{"compound": "a-Al2O3 with a surface OH coverage of 7.2 per nm²", "system": "reaction AlMe3 → AlMe2* + Me* (AlMe3 = trimethylaluminium) at a full inhibitor layer of acetic acid (bound by AcOH + OH* → C2H3O2* + H2O; 5.4 per nm²), less one molecule per cell,, 1.11 nm² cell, gas at 10 Pa", "method": "transition-state theory on optB88-vdW//r2SCAN+rVV10", "remark": "not checked against measurements; from a constrained structure, not a true saddle; one patch of a glass that a learned potential made; the reference layer relaxed to a lower form; the slab has a lower form; with estimated vibrations", "log10[k(250 °C)/s⁻¹] for the adsorbed precursor state reacting": -10.4}
{"compound": "amorphous Si3N4 film surface with NH2 and NH site densities of 4.3 and 4.3 nm⁻², respectively", "system": "reaction [C2H3O2]* + HfCp2Me2 → Me* + [C2H3O2]Hf(C5H5)2Me (HfCp2Me2 = bis(cyclopentadienyl)dimethylhafnium) at a full inhibitor layer of acetic acid (bound by AcOH + NH2* → C2H3O2* + NH3; 4.3 per nm²), 1.16 nm² cell, gas at 10 Pa", "method": "transition-state theory on ωB97M-V//r2SCAN+rVV10", "remark": "not checked against measurements; from a constrained structure, not a true saddle; its edge-sharing tetrahedra may be unusually reactive; one patch of a glass that a learned potential made; other bonds change too; the slab has a lower form; the true top may be higher; with estimated vibrations", "log10[k(250 °C)/s⁻¹] for the adsorbed precursor state reacting": -14.5}
{"compound": "SiOCH model surface of methylated a-SiO2 (2.8 Si-CH3/nm², 1.4 OH/nm²)", "system": "reaction O-[C4H12NSi]* + Ru(acac)3 → O-Ru(acac)2* + [C4H12NSi]acac (Ru(acac)3 = tris(acetylacetonato)ruthenium) at a full inhibitor layer of bis(dimethylamino)dimethylsilane (bound by SiMe2(NMe2)2 + H* → SiC4H12N* + C2H7N; 0.7 per nm²), 1.45 nm² cell, gas at 10 Pa", "method": "transition-state theory on rev-vdW-DF2//r2SCAN+rVV10", "remark": "not checked against measurements; a higher saddle may lie on the way; crowded by its periodic images; one patch of a glass that a learned potential made; the slab may have a lower form; with estimated vibrations", "log10[k(250 °C)/s⁻¹] for the adsorbed precursor state reacting": -25.3}
{"compound": "clean W(110)", "system": "reaction MoCl5 → MoCl5* (between the inhibitors) at a full inhibitor layer of 1-hexene (bound by BuCHCH2 → C6H11* + ½ H2; 3.4 per nm²), 1.48 nm² cell, gas at 10 Pa", "method": "transition-state theory on optB88-vdW//r2SCAN+rVV10", "remark": "not checked against measurements; from a constrained structure, not a true saddle; the adsorbed precursor is ionized, so this holds only at about one per cell; the inhibitors move aside, over an unknown barrier; the top may be a constrained point on the way into the layer; with estimated vibrations", "log10[k(400 °C)/s⁻¹] for the adsorbed precursor state reacting": 5.2}
{"compound": "bare TiN(100)", "system": "reaction MoOCl4 → MoOCl3* + Cl* at a full inhibitor layer of butylphosphonic acid (bound by BuPO3H2 → PC4H10O3* + ½ H2; 5.6 per nm²), less one molecule per cell,, 1.78 nm² cell, gas at 10 Pa", "method": "transition-state theory on rev-vdW-DF2//r2SCAN+rVV10", "remark": "not checked against measurements; each molecule is taken to wait as the bound ion; from a constrained structure, not a true saddle; its electronic state is in doubt; the adsorbed precursor is ionized, so this holds only at about one per cell; with estimated vibrations", "log10[k(400 °C)/s⁻¹] for the adsorbed precursor state reacting": 4.9}
{"compound": "a-HfO2 with a surface OH coverage of 6.7 per nm²", "system": "reaction O-[C5H13O2Si]* + Ru(EtCp)2 → O-Ru(EtCp)* + [C5H13O2Si]EtCp* (Ru(EtCp)2 = bis(ethylcyclopentadienyl)ruthenium) at a full inhibitor layer of trimethoxy(propyl)silane (bound by Si(nPr)(OMe)3 + H* → SiC5H13O2* + CH4O; 2.5 per nm²), less one molecule per cell,, 1.19 nm² cell, gas at 10 Pa", "method": "transition-state theory on ωB97M-V//r2SCAN+rVV10", "remark": "not checked against measurements; from a constrained structure, not a true saddle; one patch of a glass that a learned potential made; with estimated vibrations", "log10[k(250 °C)/s⁻¹] for the adsorbed precursor state reacting": -45.8}
{"compound": "bare Ru(0001)", "system": "reaction [C4H9S]* + Hf(OtBu)4 → OtBu* + [C4H9S]Hf(OtBu)3 (Hf(OtBu)4 = tetrakis(tert-butoxo)hafnium) at a full inhibitor layer of butanethiol (bound by BuSH → C4H9S* + ½ H2; 5.7 per nm²), 1.57 nm² cell, gas at 10 Pa", "method": "transition-state theory on optB88-vdW//r2SCAN+rVV10", "remark": "not checked against measurements; a surface atom is drawn up, over an unknown barrier; an inhibitor lifts off the surface, over an unknown barrier; from a constrained structure, not a true saddle; with estimated vibrations", "log10[k(250 °C)/s⁻¹] for the adsorbed precursor state reacting": -62.9}
{"compound": "Cu2O(100) model of the Cu native oxide, with 5.6 bridging OH sites per nm²", "system": "reaction O-H* + AlMe2(OiPr) → O-AlMe(OiPr)* + CH4 (AlMe2(OiPr) = isopropoxodimethylaluminium), 1.43 nm² cell, gas at 10 Pa", "method": "transition-state theory on rev-vdW-DF2//r2SCAN+rVV10", "remark": "this method missed its lab check on sticking probabilities; includes a rearrangement of the surface; with estimated vibrations", "log10[k(250 °C)/s⁻¹] for the adsorbed precursor state reacting": 8.2}
{"compound": "a-TiO2 with a surface OH coverage of 4.1 per nm²", "system": "reaction [C5H7O2]* + Ru(tmm)(CO)3 → [C5H7O2]Ru(tmm)(CO)2* + CO (Ru(tmm)(CO)3 = tricarbonyl(trimethylenemethane)ruthenium) at a full inhibitor layer of acetylacetone (enol) (bound by Hacac + OH* → C5H7O2* + H2O; 2.0 per nm²), less one molecule per cell,, 1.46 nm² cell, gas at 10 Pa", "method": "transition-state theory on HSE06-D3(BJ)//r2SCAN+rVV10", "remark": "not checked against measurements; an unconfirmed saddle; one patch of a glass that a learned potential made; with estimated vibrations", "log10[k(250 °C)/s⁻¹] for the adsorbed precursor state reacting": -6.8}
{"compound": "clean Cu(111)", "system": "reaction Ru(EtCp)2 → Ru(EtCp)* + EtCp* (Ru(EtCp)2 = bis(ethylcyclopentadienyl)ruthenium) at a full inhibitor layer of iodoethane (bound by EtI → C2H5* + I*; 2.7 per nm²), less one molecule per cell,, 1.48 nm² cell, gas at 10 Pa", "method": "transition-state theory on optB88-vdW//r2SCAN+rVV10", "remark": "not checked against measurements; an unconfirmed saddle; the inhibitors move aside, over an unknown barrier; with estimated vibrations", "log10[k(250 °C)/s⁻¹] for the adsorbed precursor state reacting": -7.7}
{"compound": "m-ZrO2(-111) hydroxylated with 4.5 bridging OH nm⁻²", "system": "reaction O-[C4H12NSi]* + HfCl4 → O-HfCl3* + [C4H12NSi]Cl* at a full inhibitor layer of bis(dimethylamino)dimethylsilane (bound by SiMe2(NMe2)2 + H* → SiC4H12N* + C2H7N; 2.3 per nm²), less one molecule per cell,, 1.33 nm² cell, gas at 10 Pa", "method": "transition-state theory on ωB97M-V//r2SCAN+rVV10", "remark": "not checked against measurements; with estimated vibrations", "log10[k(250 °C)/s⁻¹] for the adsorbed precursor state reacting": -11.0}
{"compound": "Si(100)-(2×1):H with one H per dimer atom", "system": "reaction Si-H* + SiMe3(NMe2) → Si-NMe2* + SiHMe3 (SiMe3(NMe2) = (dimethylamino)trimethylsilane), 1.18 nm² cell, gas at 10 Pa", "method": "transition-state theory on ωB97M-V//r2SCAN+rVV10", "remark": "r2SCAN+rVV10 missed its lab check on sticking probabilities; with estimated vibrations", "log10[k(250 °C)/s⁻¹] for the adsorbed precursor state reacting": -3.9}
{"compound": "clean Mo(110)", "system": "reaction Ru(tmm)(CO)3 → Ru(tmm)(CO)2* + CO* (Ru(tmm)(CO)3 = tricarbonyl(trimethylenemethane)ruthenium) at a full inhibitor layer of pyridine (bound by pyridine → C5H4N* + ½ H2; 4.6 per nm²), 1.54 nm² cell, gas at 10 Pa", "method": "transition-state theory on rev-vdW-DF2//r2SCAN+rVV10", "remark": "not checked against measurements; from a constrained structure, not a true saddle; with estimated vibrations", "log10[k(250 °C)/s⁻¹] for the adsorbed precursor state reacting": -18.2}
{"compound": "Co native oxide surface model: wurtzite CoO(0001), 5.7 OH/nm², all bridging", "system": "reaction O-H* + RuCp2 → O-Ru(C5H5)* + CpH (RuCp2 = bis(cyclopentadienyl)ruthenium), 1.40 nm² cell, gas at 10 Pa", "method": "transition-state theory on HSE06-D3(BJ)//r2SCAN+rVV10", "remark": "r2SCAN+rVV10 missed its lab check on sticking probabilities; with estimated vibrations", "log10[k(250 °C)/s⁻¹] for the adsorbed precursor state reacting": -7.7}
{"compound": "Si0.5Ge0.5(100)-(2×1), with one Cl on each dimer atom", "system": "reaction SiH4 → SiH3* + H* (opening one of the surface's Si-Ge bonds), 1.22 nm² cell, gas at 10 Pa", "method": "transition-state theory on rev-vdW-DF2//r2SCAN+rVV10", "remark": "this method missed its lab check on sticking probabilities; one random arrangement of the alloy; with estimated vibrations", "log10[k(250 °C)/s⁻¹] for the adsorbed precursor state reacting": -7.0}
{"compound": "clean C54-TiSi2(001) surface", "system": "reaction Mo(MeCp)(CO)2(NO) → Mo(MeCp)(CO)2* + NO* (Mo(MeCp)(CO)2(NO) = dicarbonyl(methylcyclopentadienyl)(nitrosyl)molybdenum), 1.57 nm² cell, gas at 10 Pa", "method": "transition-state theory on rev-vdW-DF2//r2SCAN+rVV10", "remark": "this method missed its lab check on sticking probabilities; from a constrained structure, not a true saddle; the adsorbed molecule has a nearly broken bond; the slab has a lower form; with estimated vibrations", "log10[k(250 °C)/s⁻¹] for the adsorbed precursor state reacting": 10.7}